Simulation summary

* Ge1 O4 Sn1 [#82]: optB86b-vdW formation energy -1.6 eV per atom
* Cu3 Ta13 [#38]: PET-MAD-S 1.6 (machine-learned potential) formation energy 0.1 eV per atom
* Ni4 Pt3 [#146]: r2SCAN formation energy -0.1 eV per atom
* Zn2SnHfO6 [R3]: r2SCAN formation energy -2.4 eV per atom
* Al1 Co3 Fe2 [#12]: PBEsol formation energy -0.2 eV per atom
* B4 Nb1 Ti2 [#71]: LDA formation energy -1.0 eV per atom
* Al2 As2 In1 P5 [#20]: optPBE-vdW (remark: doubtful: it includes the strain energy of another functional's geometry) formation energy -0.1 eV per atom
* Hf1 Pt1 S6 Ti1 [#8]: BEEF-vdW (remark: doubtful: it includes the strain energy of another functional's geometry) formation energy -1.1 eV per atom
* Bi1 Cs1 In1 Li1 [#160]: PET-OMAD-S (machine-learned potential) formation energy -0.3 eV per atom
* C3 Hf2 Mo2 [#160]: vdW-DF-C09 (remark: doubtful: it includes the strain energy of another functional's geometry) formation energy -0.5 eV per atom
* Ge1 Ir1 Mn1 Mo1 [#216]: PET-OMat-S (machine-learned potential) formation energy -0.2 eV per atom
* Fe2 Ga2 Te5 [#164]: BEEF-vdW (remark: not the ground state; doubtful: the cell isn't fully relaxed) formation energy 0.0 eV per atom